r2SCAN predicts that Bi replacing Sn (4-fold site) in Sn$_{3}$Rh$_{4}$Ca$_{2}$Sb (C222) (substituted fraction x = 1/9) has a density of states within about 0.4 eV of the Fermi level of 0.495 states/eV per atom. HSEsol gives Co replacing Ni in NiZr$_{5}$Sb$_{3}$ (P6$_{3}$/mcm) (doped with 16.7% cobalt) a density of states within about 0.4 eV of the Fermi level of 0.481 states/eV per atom.